Within r2SCAN + spin-orbit coupling, holes in La2Ti2O7 (Cmc21) is found to have a thermopower at 600 K for a doping level of 1e+18 cm⁻³ of 783 μV K⁻¹, a thermopower at 600 K for a doping level of 1e+19 cm⁻³ of 585 μV K⁻¹, a thermopower at 600 K for a doping level of 1e+20 cm⁻³ of 387 μV K⁻¹ and a thermopower at 600 K for a doping level of 1e+21 cm⁻³ of 193 μV K⁻¹.
Holes in the valence band of C$_9$H$_6$O$_7$Sr (P$\bar{1}$) was studied in r2SCAN + spin-orbit coupling (remark: The holes are so heavy that they may hop rather than move in bands, which the calculation assumes), where its thermopower at 600 K for a doping level of 1e+18 cm⁻³ equals 743 μV K⁻¹, its thermopower at 600 K for a doping level of 1e+19 cm⁻³ equals 544 μV K⁻¹, its thermopower at 600 K for a doping level of 1e+20 cm⁻³ equals 346 μV K⁻¹ and its thermopower at 600 K for a doping level of 1e+21 cm⁻³ equals 146 μV K⁻¹.
Within HSE06 + spin-orbit coupling, electrons as charge carriers in laurionite-type lead iodide hydroxide is found to have a thermopower at 600 K for a doping level of 1e+18 cm⁻³ of -679 μV K⁻¹, a thermopower at 600 K for a doping level of 1e+19 cm⁻³ of -481 μV K⁻¹, a thermopower at 600 K for a doping level of 1e+20 cm⁻³ of -286 μV K⁻¹ and a thermopower at 600 K for a doping level of 1e+21 cm⁻³ of -107 μV K⁻¹.
Electrons as charge carriers in Ag$_2$Ga$_2$Se$_3$Te (C2) was studied in r2SCAN + spin-orbit coupling, where its thermopower at 600 K for a doping level of 1e+18 cm⁻³ equals -294 μV K⁻¹, its thermopower at 600 K for a doping level of 1e+19 cm⁻³ equals -126 μV K⁻¹ and its thermopower at 600 K for a doping level of 1e+20 cm⁻³ equals -42 μV K⁻¹.
Within HSE06 + spin-orbit coupling, electrons as charge carriers in As$_3$In$_5$Se$_3$ (Pmm2) is found to have a thermopower at 600 K for a doping level of 1e+18 cm⁻³ of -283 μV K⁻¹ and a thermopower at 600 K for a doping level of 1e+19 cm⁻³ of -118 μV K⁻¹.
Electrons as charge carriers in ZnSiN$_2$ (zinc silicon nitride) (I$\bar{4}$2d) was studied in r2SCAN + spin-orbit coupling, where its thermopower at 600 K for a doping level of 1e+18 cm⁻³ equals -499 μV K⁻¹, its thermopower at 600 K for a doping level of 1e+19 cm⁻³ equals -305 μV K⁻¹ and its thermopower at 600 K for a doping level of 1e+20 cm⁻³ equals -136 μV K⁻¹.
Within HSE06 + spin-orbit coupling, electrons in BaY2ZnO5 (Pnma) is found to have a thermopower at 600 K for a doping level of 1e+18 cm⁻³ of -631 μV K⁻¹, a thermopower at 600 K for a doping level of 1e+19 cm⁻³ of -434 μV K⁻¹, a thermopower at 600 K for a doping level of 1e+20 cm⁻³ of -243 μV K⁻¹ and a thermopower at 600 K for a doping level of 1e+21 cm⁻³ of -75 μV K⁻¹.
Within r2SCAN + spin-orbit coupling, electrons in La6UO12 (R-3) (remark: The electrons are so heavy that they may hop rather than move in bands, which the calculation assumes) is found to have a thermopower at 600 K for a doping level of 1e+18 cm⁻³ of -751 μV K⁻¹, a thermopower at 600 K for a doping level of 1e+19 cm⁻³ of -552 μV K⁻¹, a thermopower at 600 K for a doping level of 1e+20 cm⁻³ of -352 μV K⁻¹ and a thermopower at 600 K for a doping level of 1e+21 cm⁻³ of -141 μV K⁻¹.
Within HSE06 + spin-orbit coupling, holes in the valence band of CsSe$_3$YZn (Cmcm) is found to have a thermopower at 600 K for a doping level of 1e+18 cm⁻³ of 587 μV K⁻¹, a thermopower at 600 K for a doping level of 1e+19 cm⁻³ of 391 μV K⁻¹, a thermopower at 600 K for a doping level of 1e+20 cm⁻³ of 206 μV K⁻¹ and a thermopower at 600 K for a doping level of 1e+21 cm⁻³ of 66 μV K⁻¹.
Within r2SCAN + spin-orbit coupling, electrons in Na2LiAlH6 (Fm-3m) is found to have a thermopower at 600 K for a doping level of 1e+18 cm⁻³ of -670 μV K⁻¹, a thermopower at 600 K for a doping level of 1e+19 cm⁻³ of -473 μV K⁻¹, a thermopower at 600 K for a doping level of 1e+20 cm⁻³ of -282 μV K⁻¹ and a thermopower at 600 K for a doping level of 1e+21 cm⁻³ of -123 μV K⁻¹.
Within r2SCAN + spin-orbit coupling, electrons as charge carriers in AgGeInSe$_4$ (I$\bar{4}$) is found to have a thermopower at 600 K for a doping level of 1e+18 cm⁻³ of -348 μV K⁻¹, a thermopower at 600 K for a doping level of 1e+19 cm⁻³ of -167 μV K⁻¹ and a thermopower at 600 K for a doping level of 1e+20 cm⁻³ of -56 μV K⁻¹.
Within r2SCAN + spin-orbit coupling, holes in the valence band of CaO$_6$SnTe (P312) (remark: The holes are so heavy that they may hop rather than move in bands, which the calculation assumes) is found to have a thermopower at 600 K for a doping level of 1e+18 cm⁻³ of 840 μV K⁻¹, a thermopower at 600 K for a doping level of 1e+19 cm⁻³ of 642 μV K⁻¹, a thermopower at 600 K for a doping level of 1e+20 cm⁻³ of 444 μV K⁻¹ and a thermopower at 600 K for a doping level of 1e+21 cm⁻³ of 249 μV K⁻¹.
Electrons as charge carriers in GePtSr (P2$_1$3) was studied in r2SCAN + spin-orbit coupling (remark: The undoped crystal's own electrons and holes change the coefficient by 10 μV/K or more up to 10²¹ per cm³ at 300 K, up to 10²¹ at 600 K and up to 10²¹ at 900 K, and the second set's often at heavier doping and lower temperature too. Those values, of which some even have their sign reversed, hang on the overlap, and on giving electrons and holes the same relaxation time. HSE06 gives these bands no gap), where its thermopower at 600 K for a doping level of 1e+18 cm⁻³ equals 14 μV K⁻¹, its thermopower at 600 K for a doping level of 1e+19 cm⁻³ equals 14 μV K⁻¹, its thermopower at 600 K for a doping level of 1e+20 cm⁻³ equals 14 μV K⁻¹ and its thermopower at 600 K for a doping level of 1e+21 cm⁻³ equals 13 μV K⁻¹.
Holes in C2H3KS3 (P21/c) was studied in r2SCAN + spin-orbit coupling (remark: The holes are so heavy that they may hop rather than move in bands, which the calculation assumes), where its thermopower at 600 K for a doping level of 1e+18 cm⁻³ equals 775 μV K⁻¹, its thermopower at 600 K for a doping level of 1e+19 cm⁻³ equals 576 μV K⁻¹, its thermopower at 600 K for a doping level of 1e+20 cm⁻³ equals 377 μV K⁻¹ and its thermopower at 600 K for a doping level of 1e+21 cm⁻³ equals 173 μV K⁻¹.
Within HSE06 + spin-orbit coupling, electrons as charge carriers in CaO$_3$Sn$_2$ (Pnma) is found to have a thermopower at 600 K for a doping level of 1e+18 cm⁻³ of -512 μV K⁻¹, a thermopower at 600 K for a doping level of 1e+19 cm⁻³ of -315 μV K⁻¹ and a thermopower at 600 K for a doping level of 1e+20 cm⁻³ of -134 μV K⁻¹.
Holes in the valence band of AuPO$_4$ (gold(III) phosphate) (C2/c) was studied in r2SCAN + spin-orbit coupling, where its thermopower at 600 K for a doping level of 1e+18 cm⁻³ equals 811 μV K⁻¹, its thermopower at 600 K for a doping level of 1e+19 cm⁻³ equals 612 μV K⁻¹, its thermopower at 600 K for a doping level of 1e+20 cm⁻³ equals 414 μV K⁻¹ and its thermopower at 600 K for a doping level of 1e+21 cm⁻³ equals 214 μV K⁻¹.
Electrons in alpha-AgSbS2 (C2/c) was studied in HSE06 + spin-orbit coupling, where its thermopower at 600 K for a doping level of 1e+18 cm⁻³ equals -606 μV K⁻¹, its thermopower at 600 K for a doping level of 1e+19 cm⁻³ equals -408 μV K⁻¹, its thermopower at 600 K for a doping level of 1e+20 cm⁻³ equals -215 μV K⁻¹ and its thermopower at 600 K for a doping level of 1e+21 cm⁻³ equals -49 μV K⁻¹.
Within HSE06 + spin-orbit coupling, holes in Ca2HfZrO6 (P21/c) is found to have a thermopower at 600 K for a doping level of 1e+18 cm⁻³ of 762 μV K⁻¹, a thermopower at 600 K for a doping level of 1e+19 cm⁻³ of 564 μV K⁻¹, a thermopower at 600 K for a doping level of 1e+20 cm⁻³ of 370 μV K⁻¹ and a thermopower at 600 K for a doping level of 1e+21 cm⁻³ of 197 μV K⁻¹.
Within r2SCAN + spin-orbit coupling, electrons as charge carriers in Tb$_2$O$_2$S (terbium oxysulfide) (P$\bar{3}$m1) is found to have a thermopower at 600 K for a doping level of 1e+18 cm⁻³ of -589 μV K⁻¹, a thermopower at 600 K for a doping level of 1e+19 cm⁻³ of -392 μV K⁻¹, a thermopower at 600 K for a doping level of 1e+20 cm⁻³ of -203 μV K⁻¹ and a thermopower at 600 K for a doping level of 1e+21 cm⁻³ of -72 μV K⁻¹.
Electrons as charge carriers in CsCl-type ruthenium monosilicide (Pm$\bar{3}$m) was studied in HSE06 + spin-orbit coupling, where its thermopower at 600 K for a doping level of 1e+18 cm⁻³ equals -13 μV K⁻¹, its thermopower at 600 K for a doping level of 1e+19 cm⁻³ equals -13 μV K⁻¹, its thermopower at 600 K for a doping level of 1e+20 cm⁻³ equals -13 μV K⁻¹ and its thermopower at 600 K for a doping level of 1e+21 cm⁻³ equals -6 μV K⁻¹.
Electrons as charge carriers in BLa$_3$O$_3$S$_3$ (P$\bar{1}$) was studied in HSE06 + spin-orbit coupling, where its thermopower at 600 K for a doping level of 1e+18 cm⁻³ equals -550 μV K⁻¹, its thermopower at 600 K for a doping level of 1e+19 cm⁻³ equals -351 μV K⁻¹ and its thermopower at 600 K for a doping level of 1e+20 cm⁻³ equals -155 μV K⁻¹.
Electrons as charge carriers in La$_2$O$_2$(SO$_4$) (lanthanum oxysulphate) (C2/c) was studied in r2SCAN + spin-orbit coupling, where its thermopower at 600 K for a doping level of 1e+18 cm⁻³ equals -717 μV K⁻¹, its thermopower at 600 K for a doping level of 1e+19 cm⁻³ equals -520 μV K⁻¹, its thermopower at 600 K for a doping level of 1e+20 cm⁻³ equals -326 μV K⁻¹ and its thermopower at 600 K for a doping level of 1e+21 cm⁻³ equals -159 μV K⁻¹.
Holes in the valence band of HoNaSe$_2$ (R$\bar{3}$m) was studied in hybrid DFT (HSE06), where its thermopower at 600 K for a doping level of 1e+18 cm⁻³ equals 650 μV K⁻¹, its thermopower at 600 K for a doping level of 1e+19 cm⁻³ equals 453 μV K⁻¹, its thermopower at 600 K for a doping level of 1e+20 cm⁻³ equals 264 μV K⁻¹ and its thermopower at 600 K for a doping level of 1e+21 cm⁻³ equals 114 μV K⁻¹.
Holes in the valence band of Al$_4$AsSb$_3$ (P$\bar{4}$3m) was studied in r2SCAN + spin-orbit coupling (remark: The undoped crystal's own electrons and holes change the coefficient by 10 μV/K or more up to 10¹⁸ per cm³ at 900 K, and the second set's often at heavier doping and lower temperature too. Those values hang on the gap, and on giving electrons and holes the same relaxation time. r2SCAN usually makes a gap too narrow. HSE06 gives these bands a gap of 1.23 eV), where its thermopower at 600 K for a doping level of 1e+18 cm⁻³ equals 546 μV K⁻¹, its thermopower at 600 K for a doping level of 1e+19 cm⁻³ equals 350 μV K⁻¹, its thermopower at 600 K for a doping level of 1e+20 cm⁻³ equals 173 μV K⁻¹ and its thermopower at 600 K for a doping level of 1e+21 cm⁻³ equals 67 μV K⁻¹.